First-principles data

| Formula | System | Functional | Remark | Shortest bond length Zr-O [Å] | Longest bond length Zr-O [Å] | Bond length Zr-Cl (to the adsorbate) [Å] |
|---|---|---|---|---|---|---|
| pristine (-111) facet of m-ZrO2 | surface Zr atom (bonded to 6 O, and to Cl of the adsorbate; 1.4 Å below the adsorbate-free surface's top heavy atom; one of 3 alike) beside intact adsorbed Si2Cl6, surface concentration Γ = 0.75 nm⁻² | r2SCAN+rVV10 | at best metastable, as a reacted form is lower | 2.04 | 2.18 | 3.07 |